DFT results

PBE0-D3(BJ)//ωB97X-D3(BJ) predicts that gaseous BH3(CO) (name: carbonyltrihydridoboron) (remark: not checked against measurements) has an IP_vert of 12.15 eV, an adiabatic ionization energy (rearranged cation) of 10.47 eV, an adiabatic EA of 0.18 eV and a first VDE of the corresponding monoanion of 1.43 eV.
a collision-limit estimate on CCSD(T)//PBE0-D3(BJ) with Lindemann falloff predicts that the gas-phase reaction Al(Me-amd)Cl2 → AlCl2 + Me-amd (Me-amd: N,N'-dimethylacetamidinate) (remark: not checked against measurements; the program warned about an electronic state) has a common logarithm of an upper bound to k in s⁻¹ at 300 °C, N2 bath gas at 100 Pa of -29.1.
scalar-relativistic r2SCAN gives a free pair of neutral lithium and scandium atoms (lowest electronic state found, spin-unrestricted) a number of excess majority-spin electrons at a distance of 1.3 Å of 2, a number of excess majority-spin electrons at a distance of 1.4 Å of 2, a number of excess majority-spin electrons at a distance of 1.5 Å of 2, a number of excess majority-spin electrons at a distance of 1.6 Å of 2 and a number of excess majority-spin electrons at a distance of 1.8 Å of 2.
CCSD(T)//ωB97X-D3(BJ) gives the CH3CH⁺ (rearranged) + F + 2e⁻ channel in the electron ionization of gas-phase CH3CHF (parent molecule: 1-fluoroethyl radical) (remark: not checked against measurements) a thermochemical reaction threshold ΔE(0 K) of 12.55 eV.
DFT (LDA) gives charge-compensated La-doped tetragonal Hf0.5Zr0.5O2 (P42/nmc) with La on 6.25% of cation sites and vacancies on 1.56% of O sites (stress-free, one quasi-random Hf15Zr15La2O63 cell) (remark: not checked against measurements) a one third of the trace of the optical dielectric tensor of 5.36.
RPBE//rev-vdW-DF2 predicts that cyclo[CH2CH2CH2CH2CH2CH2] on Si-terminated tetragonal MoSi2(112) (remark: the same calculation in rev-vdW-DF2 missed its lab check) has a chemisorption or physisorption energy (negative if bound) of 0.24 eV and a formation energy relative to CH4(g) and H2(g) of 4.95 eV.
ωB97M-V/C-PCM//B3LYP-D4 with no outer waters and a literature proton hydration energy gives the deprotonation of [Cu(C3H4N2)(H2O)4]²⁺ in water to give [Cu(C3H4N2)(OH)(H2O)3]⁺ and H⁺ (ligand, in any protonation state: imidazole) (remark: the same calculation in ωB97M-V/SMD missed its lab check) a negative base-10 logarithm of the acid dissociation constant at 25 °C of 3.2.
DFT (r2SCAN) predicts that wurtzite AlN ((0001) film at +3% biaxial strain, uniform polarization reversal through the layered hexagonal structure) (remark: not checked against measurements) has a ferroelectric switching energy barrier of 221.2 meV per formula unit.
HSE06 ΔSCF predicts that a Si atom (bonded to 1 H at 1.49 Å and 3 Si at 2.37 to 2.43 Å; 0.5 Å into the Si from the Si/SiO2 interface at the channel's upper face) in a stack of film of HfO2 on SiO2-covered Si(001) (remark: atoms' shifts narrowly missed their lab check; one small model of the interface; the frozen core made Si's shifts 12% too large in test molecules) has a Si 2p core-level shift with respect to the mean binding energy in the silicon interior of 0.25 eV.
r2SCAN with HSE06 band edges predicts that interstitial Mn in wurtzite ZnO (P63mc) (remark: a lower state may be missing; less sure for a partly filled d or f shell; an unsure finite-size correction; the host's gap may be too narrow) has a transition level ε(+3/+2) measured from the VBM of 0.58 eV and a transition level ε(+3/+2) measured down from the CBM of 1.97 eV.
ωB97M(2)//PBE0-D3(BJ) predicts that the gas-phase reaction CoCl2 → CoCl + Cl has a reaction enthalpy at 298 K of 404.0 kJ/mol.
r2SCAN+rVV10 predicts that the band of the antisymmetric Si-Cl stretch of Cl bonded to Si (mixed with the motion of the slab's own bonds; the higher in wavenumber of 2 such; one mode per cell) at the reacting site after the step O-H* + SiCl4 → O-SiCl3* + HCl on amorphous SiO2 with 4.1 OH per nm² (1.5 nm² cell) (remark: one small patch, and a learned potential made the glass; the product may have lower forms) has a mean internuclear distance r of the bonds taking part in the stretch of 2.014 angstrom and a Cartesian harmonic force constant k coupling the two atoms along their bond of 16.9 eV/Å².
ωB97M-V//ωB97X-D3(BJ) gives the gas-phase dissociative ionization e⁻ + 4-FC6H4NH2 → C6H6N (SMILES Nc1cc[c]cc1) + F⁺ + 2 e⁻ (parent molecule: 4-fluoroaniline) a thermochemical reaction threshold ΔE(0 K) of 22.94 eV.
binary-encounter-Bethe (BEB) theory on Hartree-Fock orbitals with an ωB97M-V threshold gives gaseous NiClBr (name: bromochloronickel) (remark: not checked against measurements; Hartree-Fock's electronic state may differ from DFT's) a Maxwell-averaged electron ionisation rate coefficient ⟨σv⟩ at Te = 2 eV of 2.3e-16 m³/s, a Maxwell-averaged electron ionisation rate coefficient ⟨σv⟩ at Te = 3 eV of 2.1e-15 m³/s, a Maxwell-averaged electron ionisation rate coefficient ⟨σv⟩ at Te = 5 eV of 1.4e-14 m³/s and a Maxwell-averaged electron ionisation rate coefficient ⟨σv⟩ at Te = 10 eV of 7.3e-14 m³/s.
DFT (r2SCAN) predicts that a free-standing 0.73 nm thick (111) film of Mo (Im-3m) (8 atomic layers, 300 K, current along [10-1], by projection on atomic spheres) has a fraction of the ballistic conductance carried by layer 1 from the top of 16.5 %, a fraction of the ballistic conductance carried by layer 2 from the top of 10.8 %, a fraction of the ballistic conductance carried by layer 3 from the top of 15.2 % and a fraction of the ballistic conductance carried by layer 4 from the top of 7.6 %.
hybrid DFT (HSE06) predicts that the hydrogen–oxygen complex (H_i–O_i) in InGaZnO4 (indium gallium zinc oxide) (P2/m) (Ga and Zn ordered in rows, charge 0, spin 1/2, about C1 symmetry, nucleus: Ga with 5 O at 1.84 to 2.17 Å, 3.58 Å from the atom with the most spin) (remark: this charge is never the stable one; the isotropic part lacks core polarization) has a gallium-69 hyperfine parameter along the principal axis of weakest coupling of -15.1 MHz, a ⁶⁹Ga principal hyperfine coupling constant (second largest in magnitude) of -21.0 MHz and a ⁶⁹Ga principal hyperfine coupling constant (largest in magnitude) of -22.0 MHz.
DFT (r2SCAN) predicts that the titanium–vacancy complex (Ti_Ga–V_Ga) in monoclinic gallium sesquioxide (in the lowest form on its migration path) (remark: not checked against measurements) has a relaxation volume in charge state -2 with the Fermi level at the valence band maximum of 2.9 Å3 and a charge-state -2 relaxation volume, Fermi level pinned to the conduction band edge of -11.5 Å3.
r2SCAN ΔSCF on r2SCAN+rVV10 geometries gives a C atom (in CO2; bonded to 2 O, and to Si of the surface) of reacted CO2 (inserted into a surface Si-Si bond) on Si(100)-(2×1) with two H atoms per dimer, one at each end (coverage 0.85 per nm²) (remark: not checked against measurements; other products may be lower) a C 1s CLS in the initial-state approximation, relative to C bonded to 2 O in an isolated CO2 molecule of -1.47 eV.
HSE06 on r2SCAN geometries gives InGaZnO4 (R3m) containing 1.4×10²¹ cm⁻³ of Sb_Zn defects (11.1% of Zn sites) (crystal with Ga and Zn in separate layers, periodic array of neutral dopants, at the undoped r2SCAN lattice, no spin-orbit coupling) (remark: not checked against measurements) an EF − E_CBM of 0.963 eV.
PBE0-D3(BJ)//ωB97X-D3(BJ) predicts that the gas-phase dissociative ionization e⁻ + TaO(OH) → Ta(OH) + O⁺ + 2 e⁻ (remark: not checked against measurements) has a thermochemical reaction threshold ΔE(0 K) of 21.93 eV.
optB88-vdW//rev-vdW-DF2 gives the CH3CHCH adsorbate on Ru(10-11) (remark: the same calculation in rev-vdW-DF2 missed its lab check) a formation energy relative to CH4(g) and H2(g) of 1.60 eV.
ωB97M-V/SMD//B3LYP-D4 predicts that the first intermediate in the aqueous cleavage of the Si-O bond of Si(OH)2F-OSi(OH)3 (a cluster model of SiO2) by water (helped by H2PO4⁻) (3 further explicit waters, etchant at 1 mol/L, associative path; at this point: adduct) has a WBI(Si–O_leaving) of 0.67, a partial charge on the central Si from IAO population analysis of 1.93 e and a leaving O atom charge (IAO) of -1.03 e.
hybrid DFT (HSE06) predicts that an O atom (bonded to 1 Zn at 1.89 Å and 2 In at 2.02 to 2.03 Å; 7.1 Å into the amorphous In3GaZn2O8 from the interface) in a stack of a-Al2O3 on a-In3GaZn2O8 (remark: one small model of the interface) has a ground-state IAO charge of O of -1.01 e.
DFT-PBEsol predicts that an adsorbed Au monomer on the clean (0001) surface of beta-Si3N4 (remark: the same calculation in r2SCAN+rVV10 missed its lab check on metal adatoms; the surface is metastable, as it has a lower form) has an energy change on adsorbing an isolated atom on the surface (negative if bound) of -2.853 eV.
LAK on r2SCAN geometries gives an O atom (neighbours Ga at 1.82 Å (which has 3 O), Zn at 1.93 Å (4 O), In at 2.08 Å (5 O); 2.62 Å from the defect) at an O vacancy holding one H (charge +1; as H on metal; the missing O was bonded to 1 In and 2 Ga; nearest metals Ga at 1.8 Å, In at 1.9 Å, Ga at 2.2 Å, Ga at 3.6 Å and Ga at 3.7 Å) in a-In–Ga–Zn–O with cation ratio In:Ga:Zn = 1:2:1 (remark: such values missed their lab check; a learned potential made the glass; includes a lasting rearrangement of the glass) a ¹⁷O C_Q of 5.64 MHz and an EFG asymmetry parameter η of 0.79.
rev-vdW-DF2 predicts that CH2C(CH2)NC* → CH2CCH2* + CN* on Ni-terminated δ-Ni2Si(100) (b < a < c) has a length of the breaking N-C bond in the transition state of 2.20 angstrom, a magnitude of the TS imaginary frequency with the slab atoms held fixed of 349 cm-1, a Q_ads^TS (Bader, net) of -0.56 e and a ZPE correction to the forward barrier of -0.11 eV.
DFT (LDA) predicts that the polar o-phase of ZrO2 (Pca2_1) with Si substituting 3.12% of the cations and 3.12% of the O sites left vacant without charge compensation (stress-free, one quasi-random Zr31SiO62 cell) (remark: not checked against measurements) has an εr^S (static, mean) of 25.3, a one third of the trace of the optical dielectric tensor of 6.27, a static dielectric tensor component ε11 at fixed strain, with 1 along the long axis a of 21.6, a strain-clamped static dielectric constant εbb of 26.7 and an εc at fixed strain (static, polar axis) of 27.5.
ωB97M-V//ωB97X-D3(BJ) gives the gas-phase dissociation Rh(thd)(CO)⁻ → Rh(CO)⁻ + thd (thd: 2,2,6,6-tetramethyl-3,5-heptanedionato) (remark: not checked against measurements) a ΔE_diss(0 K) of 4.08 eV.
DD-PBE0 on HSE06 geometries predicts that the fluorine–vacancy complex (F_O–V_O) in monoclinic hafnium(IV) oxide (P21/c) (charge 0, spin 1/2, on the O site with 4 Hf at a mean 2.20 Å and the O site with 3 Hf at a mean 2.08 Å, about C1 symmetry, nucleus: Hf with 6 O at 2.04 to 2.25 Å, 3.29 Å from the atom with the most spin) (remark: hardly checked against measurements for such a metal; the orbital term is left out, and may be large; the isotropic part lacks core polarization) has an isotropic component of the ¹⁷⁷Hf hyperfine tensor of 43.3 MHz and a dipolar ¹⁷⁷Hf hyperfine coupling constant T (A∥ = a_iso + 2T) of 4.78 MHz.
r2SCAN ΔSCF on r2SCAN+rVV10 geometries gives a surface Al atom (bonded to 6 Ru and 3 Al, and to C and S of the adsorbate; 0.2 Å below the adsorbate-free surface's top heavy atom) beside reacted thiophene (rearranged) on bare RuAl(110) surface (coverage 1.00 per nm²) (remark: its lab check passed, but had no case like this; its calibration, in a metal, may not carry over; other products may be lower) an Al 2p3/2 core-level binding energy (CLBE, Fermi-level reference, aligned to one measured peak) of 72.18 eV.
DFT-PBEsol gives V randomly substituted for Al in Al3V (vanadium trialuminide) (I4/mmm) (D022 structure, 6.2 per 100 lattice sites, or 8% of the Al sites, begun with parallel moments) a magnetic moment magnitude averaged over atoms of 0.00 Bohr magnetons and a largest local magnetic moment magnitude of 0.15 Bohr magnetons.
RPBE//rev-vdW-DF2 predicts that breakdown of CH2OH already adsorbed on rhodium (211) into CH2* and OH* (remark: not checked against measurements) has an energy of reaction with all species adsorbed separately of -0.66 eV.